DFT results

## amorphous InGaZnO4 cooled from the melt at 270 K/ps, O atom (bonded to 2 In and 2 Zn; 3.34 Å from the defect) at an O vacancy holding two H (charge 0; as two H on metals; the missing O was bonded to 2 Ga and 1 Zn; nearest metals Zn at 1.8 Å, Ga at 2.0 Å, Ga at 2.2 Å, In at 3.6 Å and Zn at 3.7 Å)
DFT (r2SCAN) results
remark: such values missed their lab check; a learned potential made the glass; includes a lasting rearrangement of the glass
nuclear quadrupole coupling constant C_Q of ¹⁷O: -3.21 MHz
EFG asymmetry parameter η: 0.21

## amorphous multicomponent oxide with In, Ga and Zn cations in a mole ratio of 2:1:1, O atom (bonded to 2 In and 1 Zn; 2.62 Å from the defect) at interstitial H (charge -1; as H on metal; nearest metals Ga at 1.8 Å, In at 2.1 Å, Zn at 2.6 Å, Zn at 2.7 Å and In at 3.0 Å)
DFT (r2SCAN) results
remark: such values missed their lab check; a learned potential made the glass; usually not the lowest form at this charge
nuclear quadrupole coupling constant C_Q of ¹⁷O: 6.16 MHz
EFG asymmetry parameter η: 0.10

## amorphous Ga2O3, O atom (bonded to 4 Ga; 3.31 Å from the defect) at interstitial H (charge -1; as H on metal; nearest metals Ga at 1.6 Å, Ga at 2.8 Å, Ga at 2.9 Å, Ga at 3.0 Å and Ga at 3.2 Å)
HSE06 on r2SCAN geometries results
remark: such values missed their lab check; a learned potential made the glass; usually not the lowest form at this charge
nuclear quadrupole coupling constant C_Q of ¹⁷O: 2.88 MHz

## amorphous multicomponent oxide with In, Ga and Zn cations in a mole ratio of 1:1:2, O atom (bonded to 4 Zn; 3.12 Å from the defect) at an O vacancy (charge +2; the missing O was bonded to 2 Ga and 1 Zn; nearest metals Ga at 2.1 Å, Zn at 2.4 Å, Zn at 3.1 Å, Ga at 3.2 Å and Zn at 3.5 Å)
LAK on r2SCAN geometries results
remark: such values missed their lab check; a learned potential made the glass
nuclear quadrupole coupling constant C_Q of ¹⁷O: -2.54 MHz

## amorphous multicomponent oxide with In, Ga and Zn cations in a mole ratio of 3:1:2, O atom (bonded to 1 In, 1 Ga and 1 Zn; 2.92 Å from the defect) at an O vacancy holding one H (charge +1; as H on metal; the missing O was bonded to 1 In and 3 Zn; nearest metals Zn at 2.0 Å, In at 2.1 Å, Zn at 2.4 Å, Zn at 2.5 Å and Zn at 3.4 Å)
HSE06 on r2SCAN geometries results
remark: such values missed their lab check; a learned potential made the glass
nuclear quadrupole coupling constant C_Q of ¹⁷O: 5.81 MHz

## In-Ga-O in the amorphous phase (In:Ga at. ratio 1:1), O atom (bonded to 4 In; 3.03 Å from the defect) at an O vacancy (charge 0; the missing O was bonded to 3 In and 1 Ga; nearest metals Ga at 1.8 Å, In at 1.8 Å, In at 2.2 Å, In at 2.5 Å and Ga at 3.3 Å)
LAK on r2SCAN geometries results
remark: such values missed their lab check; a learned potential made the glass
nuclear quadrupole coupling constant C_Q of ¹⁷O: 4.42 MHz

## amorphous multicomponent oxide with In, Ga and Zn cations in a mole ratio of 2:3:1, O atom (bonded to 3 In; 3.58 Å from the defect) at interstitial H (charge -1; as a hydroxyl; nearest metals Ga at 2.4 Å, In at 2.6 Å, Ga at 2.6 Å, In at 3.0 Å and Zn at 3.1 Å)
DFT (r2SCAN) results
remark: such values missed their lab check; a learned potential made the glass; metals trap two of the electrons, and in HSE06 such forms are almost never as stable as charge +1
nuclear quadrupole coupling constant C_Q of ¹⁷O: 3.47 MHz
EFG asymmetry parameter η: 0.83

## amorphous multicomponent oxide with In, Ga and Zn cations in a mole ratio of 5:1:6, O atom (bonded to 1 Ga and 3 Zn; 2.71 Å from the defect) at an O vacancy holding one H (charge -1; as H on metal; the missing O was bonded to 1 In, 1 Ga and 1 Zn; nearest metals Ga at 1.8 Å, Zn at 2.1 Å, In at 2.7 Å, In at 3.0 Å and Zn at 3.0 Å)
LAK on r2SCAN geometries results
remark: such values missed their lab check; a learned potential made the glass; it may ionize in a larger cell; metals trap two of the electrons, and in HSE06 such forms are almost never as stable as charge +1; includes a lasting rearrangement of the glass
nuclear quadrupole coupling constant C_Q of ¹⁷O: -3.16 MHz